First-principles data

[LAK on r2SCAN geometries] InGaZnO4 (amorphous, low density, 5.53 g/cm³), O atom (bonded to 2 In and 2 Zn; 2.81 Å from the defect) at an O vacancy (charge 0; the missing O was bonded to 2 In, 1 Ga and 1 Zn; nearest metals Ga at 1.4 Å, Zn at 1.6 Å, In at 2.5 Å, In at 2.9 Å and Ga at 3.1 Å) (remark: such values missed their lab check; a learned potential made the glass): nuclear quadrupole coupling constant C_Q of ¹⁷O = -2.09 MHz